Task: estimate the DFT-HSE06 result for GaCu₂Hf₂ in P4/mbm.
Answer: density of states within about 0.4 eV of the Fermi energy 0.436 states/eV per atom

Q: What does DFT-PBEsol give for neutral Xeᵢ in tristrontium dibismuthide (Sr₃Bi₂) in R3̄c (30-atom host supercell)?
A: The theoretical max. energy gap near EF is 0.264 eV and the theoretical E_LUMO − E_HOMO is 0.264 eV.

Task: estimate the DFT-r2SCAN result for BaSr2Pb2Nb4O15 in P3m1.
Answer: enthalpy of formation -2.88 eV atom⁻¹

Task: estimate the PET-MAD-S 1.6 (machine-learned potential) result for the (010) surface of ZnBi2F8 in C2/m (3.7 Å film).
Answer: surface energy 0.43 J/m^2